We ran HSE on Ca$_2$Cd$_2$ZnO$_5$ (No. 166) and found that its computed E$_g$ is 2.73 eV.